IGZO (ZnInGaO4) (#160), Sn_Zn, ordered approximant, net defect charge +2 e, 1×10²⁶ defects/m³, e-ph scattering omitted
functional: r²SCAN + T-matrix and Boltzmann transport
remark: this method missed its lab check on dopants that give free carriers; the defect's scattering is probably a little low; the real, disordered material conducts heat much less well
avg. phonon-defect relaxation rate 1/τ_def (f = 0.5 THz): 0.015 ns⁻¹
avg. phonon-defect relaxation rate 1/τ_def (f = 1 THz): 0.24 ns⁻¹
avg. phonon-defect relaxation rate 1/τ_def (f = 1.5 THz): 1.4 ns⁻¹
avg. phonon-defect relaxation rate 1/τ_def (f = 2 THz): 8.4 ns⁻¹
avg. phonon-defect relaxation rate 1/τ_def (f = 3 THz): 48 ns⁻¹
avg. phonon-defect relaxation rate 1/τ_def (f = 4 THz): 36 ns⁻¹

β-gallium sesquioxide (#12), As_Ga, Ga(oct) site, charge state 0, [defect] = 1 × 10²⁰ cm⁻³
functional: PBEsol (partly with r²SCAN force constants) + T-matrix and Boltzmann transport
remark: the same calculation in r2SCAN missed its lab check; the longest shear waves are probably too slow
avg. phonon-defect relaxation rate 1/τ_def (f = 1 THz): 0.20 ns⁻¹